Simulation summary

## TlBiS2(01-12) (R-3m)/CuSbS2(001) (Pnma)
r2SCAN+rVV10 with HSE06 band edges results
valence-band edge of the film above that of the substrate: 0.519 eV
conduction-band edge of the film above that of the substrate: -0.724 eV

## GaN(111)A (F-43m)/Cu2HgSiSe4(110) (Pmn2_1)
r2SCAN+rVV10 with HSE06 band edges results
valence-band edge of the film above that of the substrate: -1.16 eV
conduction-band edge of the film above that of the substrate: 0.808 eV

## Zr3GeO8(001) (I-42m)/Lu2O3(100) (Ia-3)
r2SCAN+rVV10 with HSE06 band edges results
valence-band edge of the film above that of the substrate: -0.951 eV
conduction-band edge of the film above that of the substrate: -0.951 eV

## SnO2(110) (P4_2/mnm)/HfO2(11-1) (P2_1/c)
r2SCAN+rVV10 with HSE06 band edges results
valence-band edge of the film above that of the substrate: -0.558 eV
conduction-band edge of the film above that of the substrate: -3.37 eV

## ZnSiAs2(101) (I-42d)/BaSnO3(100) (Pm-3m)
r2SCAN+rVV10 with HSE06 band edges results
valence-band edge of the film above that of the substrate: 2.28 eV
conduction-band edge of the film above that of the substrate: 1.39 eV

## Ba2PdF6(100) (Cmce)/InP(110) (F-43m), fit 2
r2SCAN+rVV10 with HSE06 band edges results
valence-band edge of the film above that of the substrate: -2.96 eV
conduction-band edge of the film above that of the substrate: -0.314 eV

## CaWO4(112) (I4_1/a)/CaF2(111) (Fm-3m)
r2SCAN+rVV10 with HSE06 band edges results
valence-band edge of the film above that of the substrate: 0.827 eV
conduction-band edge of the film above that of the substrate: -3.08 eV

## LaSeF(10-12) (P6_3/mmc)/AgGaSe2(110) (I-42d)
r2SCAN+rVV10 with HSE06 band edges results
valence-band edge of the film above that of the substrate: -0.715 eV
conduction-band edge of the film above that of the substrate: 0.345 eV